Computed values

[r2SCAN] Li19Na9Si7O28 in P1, species: CO2: energy release (−ΔE) on reactive uptake of CO2 = 1.79 eV per molecule, gravimetric CO2 uptake in the first step = 14.1 %